First-principles data

Compound	Symmetry	System	Functional	Remark	Pair interaction energy (negative = attractive) [eV]
B₂₄AuSi₇	Cm, #8	close pair	GGA-PBEsol	-	-0.076
AlCo7Si8	P1	close pair	r2SCAN+rVV10	doubtful: it includes the strain energy of another functional's geometry	0.146
NbSi7N8O4	P1	middle pair	BEEF-vdW	doubtful: it includes the strain energy of another functional's geometry	-0.366
Pd8Al7Ir	P1	close pair	HISS	doubtful: it includes the strain energy of another functional's geometry	-0.993
Cd₉Al₂Zn₁₃O₂₄	Cm, #8	close pair	r2SCAN+rVV10	doubtful: the reference from which the result counts may be unsound	0.860
Pd9Te16N2	C2/m	close pair	N12	doubtful: it includes the strain energy of another functional's geometry	-0.453
Mn₆Cu₅AuGa₆	P6̄2m, #189	middle pair	MACE-MPA-0 (machine-learned potential)	-	0.005
LiW₁₅	R3̄m, #166	far pair	MACE-MPA-0 (machine-learned potential)	-	-0.026
AlPt₁₃Pd₂	Amm2, #38	middle pair	GGA-PBEsol	doubtful	0.329
Ge₆Si₉Sb	P1, #1	middle pair	TM	doubtful: it includes the strain energy of another functional's geometry	0.319
Cd₉SnSe₈	Cm, #8	middle pair	CHGNet 0.3.0 (machine-learned potential)	-	0.021
Ir4SnP11	P1	middle pair	PET-OMAD-S (machine-learned potential)	-	-0.217
Zr₂Rh₂₅	R3̄m, #166	far pair	PET-OMat-S (machine-learned potential)	-	0.087
Zr₂Sc₁₆As₆P₉S₃	P1̄, #2	middle pair	r2SCAN+SOC	doubtful: it includes the strain energy of another functional's geometry	-0.032
Rh9BiP5	P1	close pair	r2SCAN meta-GGA	doubtful: it includes the strain energy of another functional's geometry	0.816
As₁₄Au₂Te₁₉	P1, #1	middle pair	HSE06 hybrid DFT	doubtful: it includes the strain energy of another functional's geometry	-0.684
Zr₄Ti₇VMo₄	C2/m, #12	far pair	r2SCAN+D3(BJ)-ATM+SOC	doubtful: it includes the strain energy of another functional's geometry	-0.037
NaMg7C12	P-1	far pair	PET-OMat-S (machine-learned potential)	-	0.281
Ga₅SnP₂As₂Sb₂	Cm, #8	far pair	r2SCAN+rVV10+SOC	doubtful: it includes the strain energy of another functional's geometry	-0.159
Zn8CdSe9	Cm	close pair	HSEsol	doubtful: it includes the strain energy of another functional's geometry	0.073
Hf₂Zr₅MoC₄N₄	Cm, #8	far pair	r2SCAN meta-GGA	doubtful: the reference from which the result counts may be unsound	0.580
Cs₆Pt₃CP₅	P1, #1	close pair	r2SCAN meta-GGA	-	-2.170
Sc6WSi7	P-1	close pair	r2SCAN meta-GGA	-	-0.188
GaSn₇Si₆Ge₁₀	P1, #1	close pair	GFN1-xTB (tight binding)	doubtful: it includes the strain energy of another functional's geometry	0.576
Ca₅LaAg₄Ga₂	P4/mmm, #123	middle pair	HSE06 hybrid DFT	doubtful: it includes the strain energy of another functional's geometry	-0.135
Zr₂Pt₄S₆AsSe₅	Cm, #8	far pair	r2SCAN meta-GGA	doubtful: it includes the strain energy of another functional's geometry	1.458
Sc₂₅Cd₂N₂₇	I4/mmm, #139	middle pair	PET-OMat-S (machine-learned potential)	-	0.462
BaNb₆ZnO₉	Cm, #8	close pair	HSE12s	doubtful: it includes the strain energy of another functional's geometry	-0.770
Ta₅CdS₁₂	P31m, #157	middle pair	r2SCAN meta-GGA	doubtful: it includes the strain energy of another functional's geometry	-1.048
Mg2Zn5CdSe8	P1	close pair	r2SCAN+D4	-	-0.059
CdIn₅Al₂Sb₈	C2, #5	close pair	r2SCAN+rVV10+SOC	doubtful: it includes the strain energy of another functional's geometry	0.178
Na₇PbLi₈S₈	Cm, #8	middle pair	GGA-PBEsol	-	-0.751